Computed values

| formula | symmetry | method | result |
|---|---|---|---|
| Cr5Sr5O14 | R-3m, no. 166 | r²SCAN+U | formation enthalpy -2.7 eV per atom |
| CuAl8Si7O28 | P1 | DFT-r2SCAN | cell volume per atom 11 Å³/atom |